crystal  system  theory  remark  result
OH-terminated amorphous SiO₂ (4.1 OH nm⁻²)  reaction O-[C4H12NSi]* + HfCp(NMe2)3 → O-Hf(C5H5)(NMe2)2* + [C4H12NSi]NMe2 (HfCp(NMe2)3 = (cyclopentadienyl)tris(dimethylamido)hafnium) at a full inhibitor layer of bis(dimethylamino)dimethylsilane (bound by SiMe2(NMe2)2 + H* → SiC4H12N* + C2H7N; 2.1 per nm²), 1.45 nm² cell, gas at 10 Pa  transition-state theory on r²SCAN+rVV10  not checked against measurements; an unconfirmed saddle; one patch of a glass that a learned potential made; the slab has a lower form; with estimated vibrations  log10 of the net rate per site in s⁻¹ at 150 °C, ignoring competing reactions -26.9; log10 of the net rate per site in s⁻¹ at 250 °C, ignoring competing reactions -22.8; log10 of the net rate per site in s⁻¹ at 350 °C, ignoring competing reactions -20.0
Si at the (11-21)[1-100] symmetric tilt grain boundary in hcp Ru  substituting for Ru, 1.19 solute atoms per nm²  DFT-r2SCAN  -  shortest Si-Ru contact 2.43 Å; Si solute Bader net charge 0.47 e; solute-induced expansion normal to the boundary (relative to the clean boundary) -0.01 Å
monoclinic (P21/c) ZrO2 with Ca on 3.12% of the cation sites and compensating vacancies on 1.56% of the O sites  stress-free, one quasi-random Zr31CaO63 cell  DFT-r2SCAN  -  direction-averaged clamped-strain static permittivity 19.9; lowest eigenvalue of the clamped static dielectric tensor 16.6; intermediate principal clamped static permittivity ε^S 20.9; greatest principal value of the static relative permittivity tensor at zero strain change 22.2
elementary step SiH₂I* → SiH₂* + I* on the Ni-terminated (100) surface of δ-Ni₂Si (axes b < a < c)  -  harmonic transition-state theory on rev-vdW-DF2  this method missed its lab check on barriers; a pose with a barely broken bond is lower  log10(k1/s⁻¹), forward step, T = 200 °C 8.7; log10(k1/s⁻¹), forward step, T = 300 °C 9.5; log10(k1/s⁻¹), forward step, T = 400 °C 10.0